With PBEsol, we obtain for interstitial N at the Σ5 (310)[001] symmetric tilt grain boundary in θ-CuAl2 (areal solute density 1/0.91 nm⁻²) (remark: not checked against measurements) a segregation energy at the most stable site, relative to an interstitial site in bulk CuAl2 (negative = favourable) of -0.16 eV.